Pca2₁ ZrO2 with 6.25% Zn on cation sites, compensated by vacancies on 3.12% of O sites, unstressed, a single quasi-random Zr30Zn2O62 supercell, uniform P reversal in which polar and spacer layers trade places by HSE06 on r2SCAN+rVV10 geometries -> calculated energy band gap (at the transition state) 5.21 eV
SiO2(101) surface (α-cristobalite) bearing 4.9 OH/nm² as single silanols, reaction O-SiMe2(NMe2)* + H → O-SiMe2(NMeCH2)* + H2 (hydrogen abstraction by a radical; following O-H* + SiMe2(NMe2)2 → O-SiMe2(NMe2)* + HNMe2; the grafted Si is bonded to one O of the surface), surface supercell of 1.63 nm² by r2SCAN+rVV10 (remark: not checked against measurements) -> adsorption energy before reaction, E(adsorbed) − E(separated) -0.05 eV, ΔE_rxn from the separated reactants to the separated products -0.46 eV, energy of the adsorbed products relative to the separated reactants, before desorption -0.48 eV, energy of desorption of the gaseous product 0.03 eV
gas-phase reaction ZnH(OEt) → Zn(OEt) + H by a collision-limit estimate on PBE0-D3(BJ) (remark: not checked against measurements) -> log10 of an upper bound on the high-pressure rate constant in s⁻¹ at 200 °C -19.2, log10 of an upper bound on the high-pressure rate constant in s⁻¹ at 300 °C -13.0, log10 of an upper bound on the high-pressure rate constant in s⁻¹ at 400 °C -8.6
orthorhombic TaPt2 [Cmcm, orthorhombic], r2SCAN-relaxed structure, c < b < a by HSE06 + Boltzmann transport with a constant relaxation time (remark: the same calculation in r2SCAN missed its lab check on Hall coefficients for a constant mean free path) -> normal Hall coefficient at 295 K (low field along a, negative for n-type conduction) 2.52 ×10⁻¹⁰ m³/C, ordinary low-field Hall coefficient RH for B ∥ b at 295 K (negative for electrons) 1.09 ×10⁻¹⁰ m³/C, low-field ordinary RH (295 K, H ∥ c) 2.42 ×10⁻¹⁰ m³/C, low-field ordinary Hall constant at 295 K, averaged over field directions (positive if hole-like) 2.01 ×10⁻¹⁰ m³/C
solid molybdenum formation via MoCl5(g) + 5/4 N2H4(g) → Mo(s) + 5/4 N2(g) + 5 HCl(g) by CCSD(T) with measured sublimation enthalpies -> enthalpy of reaction at 298 K -2.24 eV
splitting of the germanium–hydrogen bond of Ge(SiH3)F2–H (a cluster mimicking SiGe) by the HF2⁻ anion in water, associative attack at 1 molar etchant, with 3 more water molecules included explicitly by PBE0-D3(BJ)/SMD//B3LYP-D4 (remark: this method missed its lab check; ωB97M-V's barriers for Ge and SiGe are far above those from measured etch rates) -> effective activation Gibbs energy at 25 °C (maximum rise above the lowest preceding minimum, reactants included) 102.0 kJ/mol, log10 k (Eyring, per bond, k in s⁻¹, 25 °C, 1 M etchant) -5.1
O atom elimination from AsO2 upon gas-phase electron capture to leave the AsO⁻ anion by PBE0-D3(BJ)//ωB97X-D3(BJ) (remark: not checked against measurements) -> thermochemical threshold at 0 K 2.20 eV
amorphous HfO2 with 6.7 OH per nm², surface O atom (bonded to Hf, and to Mo of the adsorbate; accepting an H bond from O; level with the adsorbate-free surface's top heavy atom) beside reacted MoOCl4 (split into Cl3MoO (on O) and Cl (on Hf)), coverage 0.84 per nm² by r2SCAN+rVV10 (remark: one small patch, and a learned potential made the glass; other products may be lower) -> bond distance R(O–Hf) 2.15 Å, r(O_surf–Mo_ads) 1.83 Å, H···acceptor distance of the hydrogen bond accepted from O 1.49 Å